reaction acac* → CH3C(CH)O* + CH3CO* on Mo(110), acac: acetylacetonate by harmonic transition-state theory on rev-vdW-DF2 (remark: this method missed its lab check on barriers) -> log₁₀ of the forward rate constant kf (s⁻¹) at 200 °C 8.3, log₁₀ of the forward rate constant kf (s⁻¹) at 300 °C 9.2, log₁₀ of the forward rate constant kf (s⁻¹) at 400 °C 9.8, common logarithm of the rate constant of the back reaction in s⁻¹ per site, at 300 °C and unit coverages 4.1
H2O* + I* -> HI* + OH* on Al/Rh-terminated RhAl (110) by harmonic transition-state theory on optB88-vdW//rev-vdW-DF2 (remark: the same calculation in rev-vdW-DF2 missed its lab check on barriers) -> log10(kf/s⁻¹) at 200 °C, per site at unit coverages 0.7, log10(kf/s⁻¹) at 300 °C, per site at unit coverages 2.7, log10(kf/s⁻¹) at 400 °C, per site at unit coverages 4.2, common logarithm of the rate constant of the back reaction in s⁻¹ per site, at 300 °C and unit coverages 12.0
the reaction SiH3SiH2* → SiH3* + SiH2* on Ru(0001) by harmonic transition-state theory on optB88-vdW//rev-vdW-DF2 (remark: the same calculation in rev-vdW-DF2 missed its lab check on barriers; an adsorbate has partly split) -> log₁₀ of the forward rate constant kf (s⁻¹) at 200 °C 9.7, log₁₀ of the forward rate constant kf (s⁻¹) at 300 °C 10.3, log₁₀ of the forward rate constant kf (s⁻¹) at 400 °C 10.6
bond-breaking step that turns adsorbed AlHI into adsorbed AlH plus iodine adatom on Al/Ir-terminated IrAl(110) by harmonic transition-state theory on optB88-vdW//rev-vdW-DF2 (remark: the same calculation in rev-vdW-DF2 missed its lab check on barriers; a bond is so stretched that an adsorbate may be little more than its pieces; the barrier may be far too high, as the path may not begin at the reactant's lowest pose; DFT didn't follow the whole path; the saddle is mainly another motion than the bond's breaking) -> log₁₀ of the forward rate constant kf (s⁻¹) at 200 °C 4.4, log₁₀ of the forward rate constant kf (s⁻¹) at 300 °C 5.8, log₁₀ of the forward rate constant kf (s⁻¹) at 400 °C 6.8